Co-site Fe (FeCo) (site 4 of 8) in intermetallic Rh5Co8Ni3 (space group P3m1, #156) (12.5% Fe) was studied in DFT (LDA), where its density of states within about 0.4 eV of the Fermi energy equals 1.334 states/eV per atom, its spin polarization near the Fermi level equals -18.01 %, its total magnetization of the cell equals 16.66 μ_B and its maximum atom-resolved spin moment equals 2.351 μ_B.

U-site Y (YU) in uranium ruthenium silicide URu2Si2 (space group C2/m, #12) (1 in 6) was studied in hybrid DFT (HSE06), where its density of states within about 0.4 eV of the Fermi energy equals 0.363 states/eV per atom, its spin polarization near the Fermi level equals 3.01 %, its total magnetization of the cell equals 2.57 μ_B and its maximum atom-resolved spin moment equals 2.077 μ_B.

Within hybrid DFT (HSE06), neutral B in an interstitial position (B_i) in molybdenum silicide MoSi (space group P4/nmm, #129) (32-atom cell) is found to have a density of states within about 0.4 eV of the Fermi energy of 0.296 states/eV per atom.

Within DFT (r2SCAN), Cd substituting for Au in SrAuSi (space group P-6m2) (1 in 8) is found to have a density of states within about 0.4 eV of the Fermi energy of 0.466 states/eV per atom.

Cu substituting for Ni in La5Ni2Al (space group Fmmm) (1 in 8) was studied in DFT (PBEsol), where its density of states within about 0.4 eV of the Fermi energy equals 1.150 states/eV per atom.

W substituting for Zr in YZr2Pt9 (space group P4/mmm) (1 in 4) was studied in r2SCAN+SOC, where its density of states within about 0.4 eV of the Fermi energy equals 0.281 states/eV per atom.

Within DFT (r2SCAN), a neutral vacant C site (VC) in LaYFe2CGe2 (space group Cm, #8) (28-atom cell) (remark: doubtful) is found to have a density of states within about 0.4 eV of the Fermi energy of 0.510 states/eV per atom, a spin polarization near the Fermi level of -10.72 %, a total magnetization of the cell of 5.406 μ_B and a maximum atom-resolved spin moment of 2.924 μ_B.

Within DFT (r2SCAN), C-site B (BC) in CaMo2Ge2C (space group P4/mmm, #123) (1 in 4) is found to have a density of states within about 0.4 eV of the Fermi energy of 0.426 states/eV per atom.

Within r2SCAN+SOC, neutral He in an interstitial position (He_i) in Bi2AsTe (space group R-3m, #166) (32-atom cell) is found to have a density of states within about 0.4 eV of the Fermi energy of 0.455 states/eV per atom.

Sn2Si6C7Ge (space group Cm, #8) was studied in rev-vdW-DF2, where its density of states within about 0.4 eV of the Fermi energy equals 0.067 states/eV per atom.

Within DFT (PBEsol), Fe-site Cu (CuFe) in iron nickel tin oxide FeNiSnO4 (space group Imma, #74) (1 in 4) is found to have a density of states within about 0.4 eV of the Fermi energy of 0.427 states/eV per atom, a spin polarization near the Fermi level of -49.37 %, a total magnetization of the cell of 5.185 μ_B and a maximum atom-resolved spin moment of 3.329 μ_B.

Within DFT (PBEsol), a neutral vacant Co site (Va_Co) (next to 6 Co, 2 V and 4 Zn) in intermetallic VCo5Zn2 (space group I4/mmm, #139) (32-atom cell) is found to have a density of states within about 0.4 eV of the Fermi energy of 1.167 states/eV per atom, a spin polarization near the Fermi level of -7.77 %, a total magnetization of the cell of 3.144 μ_B and a maximum atom-resolved spin moment of 0.373 μ_B.

C-site B (BC) in Ti6C2O (space group P4_2/mnm, #136) (12.5% B) was studied in DFT (r2SCAN), where its density of states within about 0.4 eV of the Fermi energy equals 0.544 states/eV per atom.

Within hybrid DFT (HSE06), Al-site Sn (SnAl) in intermetallic La5GaAl2 (space group I4/mcm, #140) (1 in 8) (remark: doubtful: the cells may differ in a second way, such as a distortion that only some of them made, so their differences needn't come from the stated change) is found to have a density of states within about 0.4 eV of the Fermi energy of 0.760 states/eV per atom.

Ga-site Pb (PbGa) in intermetallic Ca2GaAl (space group Cmcm, #63) (1 in 8) was studied in DFT (PBEsol), where its density of states within about 0.4 eV of the Fermi energy equals 0.624 states/eV per atom.

Within DFT (PBEsol), neutral O in an interstitial position (O_i) in Sn3Si4C3 (space group P1, #1) (30-atom cell) is found to have a density of states within about 0.4 eV of the Fermi energy of 0.175 states/eV per atom.

Within DFT (PBEsol), Mg-site Ca (CaMg) in intermetallic MgAg2Zn (space group Fm-3m, #225) (1 in 8) is found to have a density of states within about 0.4 eV of the Fermi energy of 0.278 states/eV per atom.

Within r2SCAN+rVV10, Co substituting for Au (site 2 of 3) in La2Au4AgGa3 (space group C222) (1 in 12) is found to have a density of states within about 0.4 eV of the Fermi energy of 0.532 states/eV per atom, a spin polarization near the Fermi level of 1.46 %, a total magnetization of the cell of 1.273 μ_B and a maximum atom-resolved spin moment of 1.608 μ_B.

Within vdW-DF2, intermetallic Zr4PtGa3 (space group P4/mmm, #123) is found to have a density of states within about 0.4 eV of the Fermi energy of 0.676 states/eV per atom.

Within r2SCAN-L, the hafnium niobium vanadium carbide HfNbV2C4 (space group R3m, #160) is found to have a density of states within about 0.4 eV of the Fermi energy of 0.420 states/eV per atom.

Within DFT (PBEsol), a neutral vacant Sc site (VSc) (8-fold site) in intermetallic Sc3HfCo4 (space group Pmmm, #47) (32-atom cell) is found to have a density of states within about 0.4 eV of the Fermi energy of 0.628 states/eV per atom, a total magnetization of the cell of 0.000 μ_B and a maximum atom-resolved spin moment of 0.000 μ_B.

intermetallic Be2Hf (space group P6/mmm, #191) was studied in DFT (PBEsol), where its density of states within about 0.4 eV of the Fermi energy equals 0.577 states/eV per atom.

Ga substituting for In (site 1 of 2) in InSb (space group Cmcm) (16.7% Ga) was studied in DFT (LDA), where its density of states within about 0.4 eV of the Fermi energy equals 0.419 states/eV per atom.

A neutral Se self-interstitial (Se_i) in HfZr3Se6Te2 (space group P3m1, #156) (36-atom cell) was studied in r2SCAN+D3(BJ), where its density of states within about 0.4 eV of the Fermi energy equals 0.220 states/eV per atom.

intermetallic Ir12CoNi2 (space group I4/m, #87) was studied in TM, where its density of states within about 0.4 eV of the Fermi energy equals 1.099 states/eV per atom, its spin polarization near the Fermi level equals -3.47 % and its maximum atom-resolved spin moment equals 1.646 μ_B.

Within WC, intermetallic Mn2Au3 (space group Fmmm, #69) is found to have a density of states within about 0.4 eV of the Fermi energy of 0.475 states/eV per atom and a maximum atom-resolved spin moment of 3.840 μ_B.

Within DFT (LDA), a neutral Si vacancy (site 1 of 6) in Si6C5Ge (space group Pm) (24-atom cell) (remark: doubtful: the average over energy may be far from the value at the Fermi level itself, and can even change the other way) is found to have a density of states within about 0.4 eV of the Fermi energy of 0.075 states/eV per atom.

Within DFT (PBEsol), the titanium vanadium gallium sulfide Ti2V2GaS8 (space group Imm2, #44) is found to have a density of states within about 0.4 eV of the Fermi energy of 0.514 states/eV per atom, a spin polarization near the Fermi level of -1.08 % and a maximum atom-resolved spin moment of 0.324 μ_B.

Neutral antisite In on the Hf sublattice (InHf) (site 2 of 5) in intermetallic MgHf12In3 (space group P4/mmm, #123) (32-atom cell) was studied in DFT (PBEsol), where its density of states within about 0.4 eV of the Fermi energy equals 0.841 states/eV per atom.

Within mBEEF, intermetallic Pt6PbAl (space group P4/mmm, #123) is found to have a density of states within about 0.4 eV of the Fermi energy of 0.431 states/eV per atom.

Within rev-vdW-DF2, intermetallic Ta8Mo (space group I4/mmm, #139) is found to have a density of states within about 0.4 eV of the Fermi energy of 1.192 states/eV per atom.

the zirconium titanium nickel silicide Zr3Ti4NiSi8 (space group Pm, #6) was studied in SCAN+rVV10 (remark: doubtful: the average over energy may be far from the value at the Fermi level itself, and can even change the other way), where its density of states within about 0.4 eV of the Fermi energy equals 0.444 states/eV per atom.